DFT results

| compound | symmetry | system | functional | result |
|---|---|---|---|---|
| CoNiCu10 | C2/m | - | optB88-vdW | density of electronic states g(E) within roughly 0.4 eV on either side of the Fermi level 0.621 states/eV per atom; spin polarisation near the Fermi level -33.50 %; maximum local spin moment 1.165 μB |
| rock-salt ZrC | - | - | TM | density of electronic states g(E) within roughly 0.4 eV on either side of the Fermi level 0.157 states/eV per atom |
| Zr4TeSe3 | I4mm | - | r2SCAN | density of electronic states g(E) within roughly 0.4 eV on either side of the Fermi level 0.559 states/eV per atom; highest zone-center phonon frequency of the computed cell 224.5 cm^-1; energy of mixing ΔE_mix (reference states: ZrSe and ZrTe, both in space group P4/nmm) 12.74 meV/atom |
| 4Hb-TaS2 | - | - | HSE06+D3(BJ) | density of electronic states g(E) within roughly 0.4 eV on either side of the Fermi level 0.405 states/eV per atom |
| SnPbGe3Si3 | Pm | - | N12 | density of electronic states g(E) within roughly 0.4 eV on either side of the Fermi level 0.096 states/eV per atom |
| Hf3V3C2N4 | P3m1 | lattice fixed to that of Ti3V3C2N4 | LDA | density of electronic states g(E) within roughly 0.4 eV on either side of the Fermi level 0.410 states/eV per atom |
| Hf2ZrTi3Al6 | C2/m | - | rMS-RPBEl | density of electronic states g(E) within roughly 0.4 eV on either side of the Fermi level 0.782 states/eV per atom; energy of mixing ΔE_mix (reference states: HfTiAl2 and ZrTiAl2, both in space group P4/mmm) 0.346 meV/atom |
| Hf2Nb2NiPd | P4mm | - | PBEsol | density of electronic states g(E) within roughly 0.4 eV on either side of the Fermi level 0.804 states/eV per atom; energy of mixing ΔE_mix (reference states: HfNbPd and HfNbNi, both in space group P4/nmm) 7.155 meV/atom |
| TiNiSi4 | C2/m | - | r²SCAN+rVV10 | density of electronic states g(E) within roughly 0.4 eV on either side of the Fermi level 0.331 states/eV per atom |
| Ru2CuPtO8 | Immm | -0.5% biaxial strain in the (100) plane | LDA | density of electronic states g(E) within roughly 0.4 eV on either side of the Fermi level 0.637 states/eV per atom |
| La2Lu3ZrGa4 | C222 | - | r2SCAN | density of electronic states g(E) within roughly 0.4 eV on either side of the Fermi level 0.856 states/eV per atom; G_Hill 36.14 GPa; aggregate Young's modulus Y (VRH) 91.46 GPa; highest zone-center phonon frequency of the computed cell 213.3 cm^-1; energy of mixing ΔE_mix (reference states: LaLu2Ga2 and LaZr2Ga2, both in space group I4/mmm) 21.39 meV/atom; polycrystalline Poisson's ratio ν (Hill average) 0.265 |
| Ca4Ir2InGaN2 | I4/mmm | - | r²SCAN+SOC | density of electronic states g(E) within roughly 0.4 eV on either side of the Fermi level 0.444 states/eV per atom |